Computed values

* Mg5In2Ga (321) (#140): DFT-LDA specific surface energy 0.73 J/m2
* Ca3Mg6SnGeSi3 (11-22) (#173): r2SCAN meta-GGA (remark: may be polar) specific surface energy 0.90 J/m2
* BaCu2O4 (I41/a), (001) surface: r²SCAN+rVV10 (remark: may be polar) specific surface energy 1.62 J/m2
* NaCaTi2W2Co4GeAs5 (Pm), (001) surface, no spin: r2SCAN meta-GGA (remark: may be polar) specific surface energy 1.04 J/m2
* Co7Pt (111) (#225): r2SCAN meta-GGA specific surface energy 2.12 J/m2
* Rb2WO3(TeO3) (P-43m), (211) surface: r2SCAN meta-GGA (remark: may be polar) specific surface energy 0.65 J/m2
* CaZnAlSbO6 (210) (#86): r2SCAN meta-GGA specific surface energy 1.59 J/m2
* K2Mg4Bi2TeSe (101) (#4): r²SCAN+rVV10 specific surface energy 0.42 J/m2
* BaPtSe3 (21-30) (#194): r²SCAN+rVV10 (remark: perhaps lowered by a distortion) specific surface energy 0.49 J/m2
* TaMo3 (118) (#129): r2SCAN meta-GGA specific surface energy 3.24 J/m2
* La2YGa3Al2O12 (110) (#142): r2SCAN meta-GGA (remark: may be polar) specific surface energy 1.67 J/m2
* Pb2ThS4 (112) (#122): r2SCAN meta-GGA specific surface energy 0.38 J/m2
* GeSi15C16 (P-42m), (001) surface: r2SCAN meta-GGA (remark: may be polar) specific surface energy 3.39 J/m2
* Co4Cr2O9 (010) (#60): r2SCAN meta-GGA specific surface energy 2.05 J/m2
* OsB4 (001) (#137): r2SCAN meta-GGA specific surface energy 2.33 J/m2
* Bi2PTe3Br3 (2-1-12) (#157): r²SCAN+rVV10 specific surface energy 0.38 J/m2
* Ag2NOF7 (110) (#1): r²SCAN+rVV10 specific surface energy 0.21 J/m2
* MgGaAl2 (001) (#123): r²SCAN+rVV10 specific surface energy 0.88 J/m2
* TlBiTe2 (10-13) (#194): r²SCAN+rVV10 specific surface energy 0.39 J/m2
* Sc2WB6 (11-21) (#191): r2SCAN meta-GGA specific surface energy 2.63 J/m2
* HfNiSn half-Heusler (100), non-spin-polarized: r2SCAN meta-GGA specific surface energy 2.08 J/m2
* willemite (Zn2SiO4), (11-20) facet: r2SCAN meta-GGA specific surface energy 1.13 J/m2
* Ta2NbVIr4Ge4 (111) (#121): r2SCAN meta-GGA (remark: may be polar) specific surface energy 2.40 J/m2
* Sc2O (111) (#224): r²SCAN+rVV10 specific surface energy 0.95 J/m2
* BiFeO3 (201) (#99): r²SCAN+U specific surface energy 0.89 J/m2
* HfTi2Nb6Mo (11-23) (#166): r2SCAN meta-GGA specific surface energy 2.20 J/m2
* LiAuGe2Cl6 (2-1-13) (#148): r2SCAN meta-GGA (remark: perhaps lowered by a distortion) specific surface energy 0.07 J/m2
* TlSn2Br5 (10-1) (#14): r²SCAN+rVV10 (remark: perhaps lowered by a distortion) specific surface energy 0.28 J/m2
* Mg2Au (0001) (#180): r2SCAN meta-GGA specific surface energy 0.66 J/m2
* YInO3 (01-12) (#148): r²SCAN+rVV10 specific surface energy 1.39 J/m2
* beta′-MoO3 (10-1): r2SCAN meta-GGA (remark: perhaps lowered by a distortion) specific surface energy 0.50 J/m2
* Na2Sn2S3 (Cm), (010) surface: r²SCAN+rVV10 specific surface energy 0.61 J/m2